compound; case; theory; remark; result
β-Si3N4(0001) with 6.0 NH2 and 6.0 NH per nm²; "N atom (in C2H11AlHfN3; bonded to H, Al and Hf; donating an H bond to N) of the adsorbed product of the step Hf-N-H* + AlMe3 → Hf-N-AlMe2* + CH4 (earlier: HfCl4 binds at N-H and loses Cl as HCl, then NH3 replaces the grafted group's Cl with NH2, releasing HCl (three times)), coverage 0.67 per nm²"; r2SCAN ΔSCF on r2SCAN+rVV10 geometries; "not checked against measurements; the product may have lower forms"; "shift in N 1s core ionisation energy relative to nitrogen attached to 3 H in NH3 gas -6.16 eV; ΔBE_initial(N 1s) vs. N bonded to 3 H in NH3(g) -2.76 eV; core-hole screening part of the N 1s CLS relative to N coordinated to 3 H in an isolated NH3 molecule -3.40 eV"
amorphous Al2O3 surface with OH at an areal density of 7.2 nm⁻²; N atom (bonded to 2 C and Al, and to Al of the surface) of intact adsorbed Al(NMe2)3, coverage 0.90 per nm²; r2SCAN ΔSCF on r2SCAN+rVV10 geometries; "not checked against measurements; one small patch, and a learned potential made the glass; the surface is metastable, as it has a lower form; at best metastable, as a reacted form is lower; a bond of the surface opens"; "N 1s BE shift referenced to N with 2 C and one Al as bonded neighbours in Al(NMe2)3 vapour 0.41 eV; initial-state part of the N 1s shift (relative to N bonded to 2 C and Al in gaseous Al(NMe2)3) 1.31 eV; final-state (screening) part of the N 1s shift (relative to N bonded to 2 C and Al in gaseous Al(NMe2)3) -0.90 eV"